Simulation summary

PBEsol run on Hf2Mo3Si4 [P21/c, monoclinic], (010) facet, 6.7 Å film finished: work function = 3.89 eV
r²SCAN run on MgGa2HfO6 [R3, rhombohedral], Zn substituting for Mg, 1 in 4 finished: lattice constant a = 5.135 Å, lattice constant c = 13.78 Å, mean distance from the doped site to its 6 nearest neighbours = 2.131 Å, change in volume per atom = 0.191 %
v2-sregTM run on rhombohedral antimony [R-3m, rhombohedral], substitutional Mg dopant, 1 in 32 finished: density of states within about 0.4 eV of the Fermi level = 0.220 states/eV per atom
HSE06 run on GeSb4Se4 [P-3m1, trigonal], Bi substituting for Ge, 1 in 4 finished: calculated gap between filled and empty levels = 0.000 eV
r²SCAN run on MgLa2 [Fmmm, orthorhombic] finished: lattice constant a = 5.681 Å, lattice constant b = 5.694 Å, lattice constant c = 12.35 Å, density = 5.022 g/cm³, mean distance to the nearest neighbour = 3.424 Å, mean distance from La to its 14 nearest neighbours = 3.761 Å
r²SCAN run on HfNi2Si2 [I4/mmm, tetragonal], Ag substituting for Ni, 1 in 10 finished: substitution energy = 2.27 eV
HSE06 run on HfFeIrGa [F-43m] finished: calculated band gap = 1.11 eV
AM05 run on double perovskite MgLa2GeO6, Ir substituting for Mg, 1 in 4 finished: net spin moment of the cell = 1 μB, largest spin moment on one atom = 0.627 μB
SevenNet-0 (machine-learned potential) run on Mo3Ge2Si4 [I4/mmm, tetragonal] finished: volume = 14.2 Å³/atom
LDA run on Mn4As6S3 [R3m, rhombohedral], Si substituting for As (site 2 of 4), 1 in 12 finished: density of states within about 0.4 eV of the Fermi level = 0.493 states/eV per atom
LDA run on LaIr4Ge6 [I-42m], (001) surface, 13.4 Å film finished: work function = 4.94 eV
r²SCAN run on Fr2PdF4 [P4/mmm] finished: lattice constant a = 6.664 Å, lattice constant c = 4.128 Å